Calculated properties

a-InGaZnO₄ model prepared by cooling at 3 K/ps, O atom (bonded to 2 In and 1 Zn; 2.94 Å from the defect) at an O vacancy holding one H (charge -1; as H on metal; the missing O was bonded to 2 Ga and 1 Zn; nearest metals Zn at 1.4 Å, Ga at 1.4 Å, Ga at 2.0 Å, Zn at 3.4 Å and Zn at 3.7 Å) | LAK on r2SCAN geometries (remark: such values missed their lab check; a learned potential made the glass; it may ionize in a larger cell; metals trap two of the electrons, and in HSE06 such forms are almost never as stable as charge +1) | C_Q (e²qQ/h) of ¹⁷O 5.59 MHz